First-principles data

DFT (r2SCAN) gives Cd2STe in Pmn21, #31 a unit-cell parameter a of 4.398 Å, a cell length b of 8.832 Å and a lattice constant c of 6.157 Å.
DFT (r2SCAN) predicts that a Pb atom occupying a vanadium lattice site (site 1 of 2) in vanadium chromium gallium oxide (V2CrGaO6) in R3, #146 (site fraction 1/8) has a unit-cell parameter a of 5.077 Å, a lattice constant c of 13.69 Å, an average distance from the dopant site to its 6 nearest neighbors of 2.372 Å and a lattice volume change on a per-atom basis of 3.129 %.